Task: estimate the r2SCAN+rVV10 result for Be-doped monoclinic ZrO₂ (P21/c) with Be on 3.12% of cation sites and charge-compensating vacancies on 1.56% of O sites (in-plane lattice fixed to the polar phase's (111) plane at +2% biaxial strain, most stable orientation of this phase, one Zr₃₁BeO₆₃ special quasirandom structure).
Answer: mean Bader charge of Be 1.76 e, mean Bader charge of Zr 2.68 e and mean Bader charge of O -1.35 e